DFT results

Task: estimate the r2SCAN meta-GGA result for FeSbV (space group P$\bar{3}$m1).
Answer: mean Bader charge (V) 0.88 e, mean Bader charge (Fe) -0.11 e and mean Bader charge (Sb) -0.76 e